Simulation summary

compound	symmetry	system	theory	result
trigonal Ca2 P6 Pt4 Sr3 Zn2	No. 164	pair: Ca Sr	a learned potential, in random cells that it relaxed and DFT didn't	E_ord (MLIP energies, cells relaxed with the MLIP and not DFT) 2 meV per atom
rhombohedral B4 K1 N4	No. 160	-	r2SCAN+rVV10	lowest of the three principal plasma energies 1.50 eV; ratio of the second-largest to the largest principal plasma energy 1; fraction of incident solar radiation absorbed by a flat surface 59 %; daylight transmittance at a film thickness of 10 nm 91 %; negative of the ratio of the real to the imaginary part of the permittivity at 1550 nm 5.14; R at 1550 nm 63 %
orthorhombic Cu1 O2 Y1	No. 58	-	r2SCAN+U	formation energy from the elements -2.55 eV per atom
orthorhombic B1 Ge2 Os2 Re1 Sc3	No. 38	-	r2SCAN	cell volume per atom 15.0 Å³ per atom